single gas-phase pair of neutral K and Mn atoms, lowest-energy state found, separate α and β spatial orbitals; scalar-relativistic r2SCAN (remark: spin-contaminated, so the true ground state's may differ); number of excess majority-spin electrons at a distance of 2.6 Å 4; number of excess majority-spin electrons at a distance of 2.8 Å 4; number of excess majority-spin electrons at a distance of 3 Å 4
amorphous WO3 with 4.1 OH per nm² (a model of tungsten's native oxide), reaction O-H* + MoO2Cl2 → O-MoOCl2(OH)*, 1.46 nm² cell, gas at 10 Pa; transition-state theory on r2SCAN+rVV10 (remark: this method missed its lab check on sticking probabilities; one patch of a glass that a learned potential made; the product can fall back, so it assumes a further step that takes 1 s; with estimated vibrations); log₁₀ of the net reaction rate per surface site (s⁻¹) at 150 °C, side reactions ignored -3.6; log₁₀ of the net reaction rate per surface site (s⁻¹) at 250 °C, side reactions ignored -5.6; log₁₀ of the net reaction rate per surface site (s⁻¹) at 350 °C, side reactions ignored -6.9; log₁₀ of the net reaction rate per surface site (s⁻¹) at 450 °C, side reactions ignored -7.9
a-HfO2 with OH coverage of 6.7 nm⁻², surface Hf atom (bonded to 6 O, and to N of the adsorbate; 3.2 Å below the adsorbate-free surface's top heavy atom) beside intact adsorbed NEt3, adsorption density 0.84 nm⁻²; PBEsol ΔSCF on r2SCAN+rVV10 geometries (remark: its lab check passed, but had no case like this; one small patch, and a learned potential made the glass; its calibration, in a metal, may not carry over; less sure for a transition metal in a compound); Hf 4f7/2 XPS peak position on a binding-energy scale zeroed at the adsorbate-free surface's vacuum level and calibrated with one measured line 20.42 eV
Au1 Pb2 [I4/mcm], r2SCAN-relaxed structure; GGA-PBEsol; average carrier speed at the Fermi level 9.69 ×10⁵ m/s
bare Si(100)-p(2×2) surface with asymmetric dimers, one impact of a neutral 50 eV Ar atom, incident at 75° from the normal, on a line that passes 0.90 Å from Si at the top and 1.96 Å from Si 0.7 Å below the top, slab at 0 K; RPBE on r2SCAN geometries (remark: not checked against measurements; one trajectory, not a mean; too near zero to tell its sign); net energy change of the relaxed slab plus any departed species at rest, relative to the pristine slab and the free projectile 0.17 eV
gaseous HfCl⁻, triplet, anion of: hafnium monochloride; PBE0-D3(BJ)//ωB97X-D3(BJ) (remark: the singlet is spin-contaminated, so the true gap is probably about twice this); singlet–triplet splitting ΔEST (singlet minus triplet, no ZPE) 0.19 eV
t-ZrO2 (001) slab in vacuum (P42/nmc, 6 cation layers), 2 adsorbed NH3 per face per 26 Å² surface unit cell, indices based on a 3.6 × 3.6 × 5.2 Å unit cell; HSE06 on r2SCAN+rVV10 geometries (remark: not checked against measurements; it may have no barrier to the lower form; sensitive to the arrangement of H; only metastable; the k-mesh can miss a band edge); E_vac − E_VBM averaged over both surfaces 5.13 eV
single gas-phase pair of neutral Os and Bi atoms, lowest-energy state found, separate α and β spatial orbitals; scalar-relativistic LDA (remark: unlike r2SCAN's); number of excess majority-spin electrons at a distance of 0.45 Å 3
H-passivated Ge(100)-2×1 surface made up of H–Ge–Ge–H dimers, band of the Ge-H stretch of GeH bonded to three Ge (one mode per cell) at the reacting site before the step Ge-H* + SiMe3(NMe2) → Ge-SiMe3* + HNMe2, simulation cell of 1.3 nm²; r2SCAN+rVV10; mean internuclear distance r of the bonds taking part in the stretch 1.541 angstrom; bond-projected interatomic force constant in Cartesian coordinates 15.0 eV/Å²
NbCl2/NbSi2(10-12) (Si-terminated); rev-vdW-DF2 (remark: the surface itself rearranges); shortest Nb-Si distance (adsorbate Nb, surface Si) 2.51 angstrom; shortest bond between an Nb atom of the adsorbate and an Nb atom of the surface 2.81 angstrom; shortest Cl-Nb distance (adsorbate Cl, surface Nb) 2.60 angstrom; length of the longest Nb-Cl bond within the adsorbed species 2.56 angstrom
amorphous InGaZnO4, Zn atom (with a share of the trapped electrons; neighbours O at 2.08, 2.08, 2.08 and 2.30 Å; nearest metal Zn at 2.53 Å; 1.79 Å from the defect) at an O vacancy holding one H (charge -1; as H on metal; the missing O was bonded to 3 In and 1 Zn; nearest metals Zn at 1.5 Å, Zn at 1.7 Å, Zn at 1.8 Å, Zn at 2.4 Å and Zn at 3.2 Å); LAK ΔSCF on r2SCAN geometries (remark: not checked against measurements; a learned potential made the glass; metals trap two of the electrons, and in HSE06 such forms are almost never as stable as charge +1; includes a lasting rearrangement of the glass; without the cell's charged background, about 0.2 eV higher per unit of positive charge); Zn 2p core-level binding energy shift relative to the Zn average in the defect-free film -0.05 eV
amorphous Ga2O3, Ga atom (neighbours O at 1.86, 1.89, 1.89, 1.97 and 2.04 Å; nearest metal Ga at 2.93 Å; 2.09 Å from the defect) at an O vacancy (charge +2; the missing O was bonded to 3 Ga; nearest metals Ga at 2.1 Å, Ga at 2.1 Å, Ga at 2.3 Å, Ga at 2.7 Å and Ga at 3.1 Å); LAK on r2SCAN geometries (remark: such values missed their lab check; a learned potential made the glass); ⁷¹Ga quadrupolar coupling constant C_Q -14.2 MHz; EFG asymmetry parameter η 0.74
interstitial H in amorphous Ga-Zn oxide (Ga:Zn = 1:2), 156-atom sample no. 2; HSE06 (relaxed in HSE06) (remark: a learned potential made the glass; not checked against measurements; the RPA puts such levels lower in energy); +1/-1 charge-state transition level measured downward from the CBM (each charge at its preferred site, non-hydride configurations excluded at -1) -0.77 eV; trap depth below EC of the (+1/-1) level, with the energetically preferred site taken for each charge -0.62 eV
an O vacancy in amorphous In-Zn oxide (In:Zn = 1:1), 162-atom sample no. 6; HSE06 (relaxed in HSE06) (remark: a learned potential made the glass; not checked against measurements); long-range migration barrier from the lowest-energy site, charge state +2 1.25 eV
pristine Ru(0001), reaction Zr(NMe2)4 → C8H23N4Zr* + H* (by C-H scission; Zr(NMe2)4 = tetrakis(dimethylamido)zirconium), supercell area of 1.01 nm²; r2SCAN+rVV10 (remark: this method missed its lab check on barriers; crowded by its periodic images); reaction barrier from the adsorbed state 0.42 eV; transition-state energy relative to the separated reactants -3.69 eV
Si vacancy near the interface of HfO2/SiO2 on Si0.75Ge0.25(001) strained to Si, 1.7 Å into the Si0.75Ge0.25 from interface 1, the upper (001) face of Si0.75Ge0.25 against SiO2, at a site bonded to 1 Ge + 3 Si, Fermi level at the VBM of Si0.75Ge0.25, against Si; HSE06 (remark: one site in one model; a nearby site is lower; a lower state of another sort isn't counted; includes a wider rearrangement of the stack; not converged with the cell's size; an unsure charge correction; not checked against measurements); ΔHf (q = -4) 3.65 eV
amorphous SiO2 with 4.1×10¹⁴ OH/cm², reaction C2H5O* + H2 → EtOH + H* at a full inhibitor layer of ethanol (bound by EtOH + OH* → C2H5O* + H2O; 3.4 per nm²), lateral cell area 1.45 nm², under 10 Pa of gas; transition-state theory on HSE06-D3(BJ)//r2SCAN+rVV10 (remark: r2SCAN+rVV10 missed its lab check on layers' densities and losses; one patch of a glass that a learned potential made; the saddle covers only part of the step; the slab has a lower form); log₁₀ of the net reaction rate per surface site (s⁻¹) at 150 °C, side reactions ignored -23.2; log₁₀ of the net reaction rate per surface site (s⁻¹) at 250 °C, side reactions ignored -18.2; log₁₀ of the net reaction rate per surface site (s⁻¹) at 350 °C, side reactions ignored -14.8; log₁₀ of the net reaction rate per surface site (s⁻¹) at 450 °C, side reactions ignored -12.4
free-standing (111) slab of monoclinic (P21/c) Hf0.5Zr0.5O2 with 5 cation layers, Hf and Zr ordered on alternate planes, bare slab biaxially strained by -1.5%; r2SCAN+rVV10 (remark: not checked against measurements); mean QTAIM charge of the cations in cation plane 1 from the surface with the higher vacuum level 2.62 e; mean QTAIM charge of the cations in cation plane 2 from the surface with the higher vacuum level 2.66 e; mean QTAIM charge of the cations in cation plane 3 from the surface with the higher vacuum level 2.66 e; mean QTAIM charge of the cations in cation plane 4 from the surface with the higher vacuum level 2.66 e; mean QTAIM charge of the cations in cation plane 5 from the surface with the higher vacuum level 2.63 e
gaseous BH2OH, 10 Pa diluted in 100 Pa N2; unimolecular rate theory on ωB97M-V//PBE0-D3(BJ) (remark: this method missed its lab check on main-group rates); log₁₀ of the overall single-step unimolecular decomposition rate (s⁻¹) at 100 °C -21.1; log₁₀ of the overall single-step unimolecular decomposition rate (s⁻¹) at 200 °C -14.2; log₁₀ of the overall single-step unimolecular decomposition rate (s⁻¹) at 300 °C -9.7; log₁₀ of the overall single-step unimolecular decomposition rate (s⁻¹) at 400 °C -6.6; temperature at which the overall one-step unimolecular dissociation rate reaches 0.01 s⁻¹ 640 °C
one Ga atom on unsupported monolayer h-BN with a hole formed by removing one N and its three neighbours, its 6 rim atoms each bonded to one H; HSE06+rVV10 on r2SCAN+rVV10 geometries (remark: the same calculation in r2SCAN+rVV10 missed its lab check); binding energy at the global-minimum site with respect to the free atom, positive if bound 0.47 eV; relative energy of the permeation transition state (reference: isolated atom) 0.62 eV; relative energy of the deepest site (zero: adatom on pristine sheet) -0.16 eV; energy at the top of the pass-through path measured from the adatom state on the pristine monolayer 0.93 eV
antipolar Pbca-Hf0.5Zr0.5O2 with 18.8% of the host cations replaced by iron and 4.69% of the oxygen sites left vacant to compensate, fully relaxed Hf13Zr13Fe6O61 supercell, one special quasi-random structure; r²SCAN (remark: not checked against measurements); total energy relative to the ferroelectric orthorhombic phase (Pca21) -8.7 meV per formula unit
gas-phase dissociative electron attachment e⁻ + AsH2(OMe) → AsH(OMe)⁻ + H; PBE0-D3(BJ)//ωB97X-D3(BJ) (remark: not checked against measurements); thermodynamic energy threshold E_thr at 0 K 1.90 eV
gas-phase abstraction Ru(C2H5)Cp(CO)2 + OH → Ru(C2H4)Cp(CO)2 + H2O; ωB97X-D3(BJ); doublet TS entropy relative to isolated reactants (T = 298 K, p = 1 bar) -140.1 J/(mol K); ZPVE term in the enthalpy barrier for the doublet channel with respect to infinitely separated reactants -2.7 kJ/mol
O diffusion along the Σ9 (114)[1-10] symmetric tilt grain boundary in bcc Mo; r²SCAN (remark: this method missed its lab check); Em of interstitial O along [1-10] 0.89 eV; Em of interstitial O along [22-1] 2.39 eV